DFT results

formula  symmetry  system  theory  result
Ca₃BaGe₄O₁₂  Pm, No. 6  (100) in-plane biaxial strain of -2.4%  DFT-PBEsol  first-shell Ca bond distance (max.) 2.651 Å; out-of-plane strain ε⊥ for the (100) orientation 1.516 %
Ga₂Ca₂O₅  Ima2, No. 46  (001) in-plane biaxial strain of -1%  DFT-r2SCAN  first-shell Ca bond distance (max.) 2.565 Å; out-of-plane strain ε⊥ for the (001) orientation 0.742 %
CaPb2Te3  Immm  -0.5% uniaxial strain along [010]  DFT-r2SCAN  first-shell Ca bond distance (max.) 3.230 Å; average strain perpendicular to the loading direction 0.037 %
Ti₂CaBaO₆  Amm2, No. 38  (010) in-plane biaxial strain of +1.5%  DFT-r2SCAN  first-shell Ca bond distance (max.) 2.952 Å; out-of-plane strain ε⊥ for the (010) orientation -0.706 %
Ca₂Si₃O₈  C2/m, No. 12  (001) in-plane biaxial strain of +1%  DFT-HSE06  first-shell Ca bond distance (max.) 2.493 Å; out-of-plane strain ε⊥ for the (001) orientation -0.843 %
TaCa₃O₆  C2/m, No. 12  (100) in-plane biaxial strain of +3%  DFT-r2SCAN  first-shell Ca bond distance (max.) 2.434 Å; out-of-plane strain ε⊥ for the (100) orientation -2.908 %
AgCu₃Ni₆Ca₂  Imm2, No. 44  -  DFT-r2SCAN  first-shell Ca bond distance (max.) 3.274 Å
Ag₂Ca  Imma, No. 74  (001) in-plane biaxial strain of -1%  DFT-r2SCAN  first-shell Ca bond distance (max.) 4.054 Å; out-of-plane strain ε⊥ for the (001) orientation 1.114 %
Ca3Y  Cmmm  at 8 GPa  DFT-r2SCAN  first-shell Ca bond distance (max.) 4.020 Å; relative change in volume ΔV/V0 -22.90 %
Pb₃CaGe₂O₈  C2, No. 5  uniaxial strain ε = -0.5% along [010]  DFT-HSE06  first-shell Ca bond distance (max.) 2.494 Å; average strain perpendicular to the loading direction 0.066 %